Simulation summary

When the initial uptake of Si2H6 with no inhibitor on Si(100)-(2×1), with one Cl on each dimer atom versus amorphous SiO2 with 4.1 OH per nm² (precursor at 10 Pa) is calculated with transition-state theory on HSE06-D3(BJ)//r2SCAN+rVV10 (no better than guessing on published processes) (remark: r2SCAN+rVV10 missed its lab check on sticking probabilities; first steps on ideal surfaces, not a film's selectivity; one patch of a glass that a learned potential made; the limits are for a further step that takes 1 s or no time; the slab has a lower form; this approach missed its lab check on selectivity; uptake on Cl-terminated Si is rough), the lower limit on log10 of the uptake rate on Cl-terminated Si normalized to that on SiO₂ at 400 °C is -7.7, the lower limit on log10 of the uptake rate on Cl-terminated Si normalized to that on SiO₂ at 500 °C is -6.6, the lower limit on log10 of the uptake rate on Cl-terminated Si normalized to that on SiO₂ at 600 °C is -5.7, the upper limit of log10 selectivity (ratio of uptake rates) for Cl-terminated Si over SiO₂ at 400 °C is -1.7, the upper limit of log10 selectivity (ratio of uptake rates) for Cl-terminated Si over SiO₂ at 500 °C is -1.3 and the upper limit of log10 selectivity (ratio of uptake rates) for Cl-terminated Si over SiO₂ at 600 °C is -1.0.